AgLa<sub>4</sub>Mg (P4/mmm) by r2SCAN => magnetization M 0.3 μ_B/atom
BFeHKO<sub>9</sub>P<sub>2</sub> (P-1) by r2SCAN+U => magnetization M 0.0 μ_B/atom
Ag6CoF12 (P-1) by r2SCAN+U => magnetization M 0.1 μ_B/atom
AlO<sub>6</sub>TaV (P4<sub>2</sub>nm) by r2SCAN+U => magnetization M 0.0 μ_B/atom